Calculated properties

Q: What does PBEsol ΔSCF on r²SCAN+rVV10 geometries give for a Cl atom (in Cl3HMoO2; bonded to Mo; accepting 2 H bonds from O; one of 2 alike) of the adsorbed product of the step O-MoCl4* + H2O2 → O-MoCl3(OOH)* + HCl (earlier: MoCl5 binds at O-H and loses Cl as HCl) on (101) surface of α-cristobalite SiO2 with a single-silanol density of 4.9 nm⁻² (adsorption density 0.61 nm⁻²) (remark: its lab check passed, but had no case like this; the product may have lower forms)?
A: The BE(Cl 2p3/2) relative to E_vac of the surface prior to adsorption (single-line experimental calibration) is 204.61 eV.

Task: estimate the r²SCAN ΔSCF on r²SCAN+rVV10 geometries result for a Cl atom (in Cl2Si; bonded to Si; accepting an H bond from O; Cl-Si 2.19 Å) of the adsorbed product of the step O-H* + O-SiCl3* → (O)2SiCl2* + HCl (earlier: SiCl4 binds at O-H and loses Cl as HCl) on hydroxylated α-Al2O3(0001) surface with 15.3 bridging OH groups per nm² (adsorption density 0.73 nm⁻²) (remark: its lab check passed, but had no case like this; the product may have lower forms).
Answer: BE(Cl 2p3/2) relative to E_vac of the surface prior to adsorption (single-line experimental calibration) 203.40 eV

Q: What does HSE06 ΔSCF on r²SCAN+rVV10 geometries give for a surface Cl atom (bonded to Mg of the adsorbate; 0.5 Å above the adsorbate-free surface's top heavy atom) beside reacted MgCp2 (turned into C10H10ClMg (with Cl from the slab, on Cl and Si)) on Cl/Si0.5Ge0.5(100)-(2×1) with two Cl per dimer, one on each atom (adsorption density 0.82 nm⁻²) (remark: its lab check passed, but had no case like this; one random arrangement of the alloy; other products may be lower)?
A: The BE(Cl 2p3/2) relative to E_vac of the surface prior to adsorption (single-line experimental calibration) is 203.12 eV.

Q: What does HSE06 ΔSCF on r²SCAN+rVV10 geometries give for a Cl atom (in Cl5H5HfN3Si2; bonded to Si; Cl-Si 2.35 Å) of the adsorbed product of the step Hf-N-H* + Si2Cl6 → Hf-N-Si(SiCl3)Cl2* + HCl (earlier: HfCl4 binds at N-H and loses Cl as HCl, then NH3 replaces the grafted group's Cl with NH2, releasing HCl (three times); SiCl3 = trichlorosilyl) on NH2/NH-terminated β-Si3N4(0001) with 6.0 NH2 nm⁻² and 6.0 NH nm⁻² (adsorption density 0.67 nm⁻²) (remark: its lab check passed, but had no case like this; the product may have lower forms)?
A: The BE(Cl 2p3/2) relative to E_vac of the surface prior to adsorption (single-line experimental calibration) is 201.20 eV.

Task: estimate the HSE06 ΔSCF on r²SCAN+rVV10 geometries result for a Cl atom (bonded to Hf, and to La of the surface; one of 2 alike) of intact adsorbed HfCl4 on bare hexagonal La2O3(0001) (coverage 0.83 per nm²) (remark: its lab check passed, but had no case like this; a little less sure, as it converged slowly).
Answer: BE(Cl 2p3/2) relative to E_vac of the surface prior to adsorption (single-line experimental calibration) 203.53 eV

Q: What does PBEsol ΔSCF on r²SCAN+rVV10 geometries give for a Cl atom (bonded to Si of the surface) of the adsorbed product of the step SiCl3* → SiCl2* + Cl* (earlier: Si2Cl6 dissociates at its bond to SiCl3; SiCl3 = trichlorosilyl) on clean Si(100)-p(2×2) with buckled dimers (adsorption density 0.85 nm⁻²) (remark: its lab check passed, but had no case like this; the product may have lower forms)?
A: The BE(Cl 2p3/2) relative to E_vac of the surface prior to adsorption (single-line experimental calibration) is 203.91 eV.

Task: estimate the HSE06 ΔSCF on r²SCAN+rVV10 geometries result for a Cl atom (bonded to Si, and to Hf of the surface; one of 2 alike) of intact adsorbed SiMe2Cl2 on amorphous HfO2 with 6.7 OH per nm² (coverage 0.84 per nm²) (remark: its lab check passed, but had no case like this; one small patch, and a learned potential made the glass; at best metastable, as a reacted form is lower; a bond of the surface opens).
Answer: BE(Cl 2p3/2) relative to E_vac of the surface prior to adsorption (single-line experimental calibration) 202.91 eV

Task: estimate the PBEsol ΔSCF on r²SCAN+rVV10 geometries result for a Cl atom (in Cl5W; bonded to W; Cl-W 2.37 Å) of reacted WCl6 (split into Cl5W (on Co and Si) and Cl (on Si)) on bare CoSi2(111), ending in a Si-Co-Si trilayer (coverage 0.91 per nm²) (remark: its lab check passed, but had no case like this; other products may be lower; a charge-transfer final state, so the main line may lie higher).
Answer: Cl 2p3/2 core-level binding energy (CLBE, Fermi-level reference, aligned to one measured peak) 197.44 eV